Calculated properties

zinc-blende GaAs (space group F-43m), As on Ga's site next to O on As's site, charge 0, spin 1/2, about C3v symmetry, nucleus: As with 3 Ga at 2.45 to 2.48 Å and 1 As at 2.49 Å, 2.49 Å from the atom with the most spin, mean of 3 alike; DD-PBE0 on HSE06 geometries (remark: this charge is never the stable one; the cell is far too small for this state); C_Q(⁷⁵As) 102 MHz; spin-up minus spin-down electron count in the atom's Voronoi cell 0.028 electrons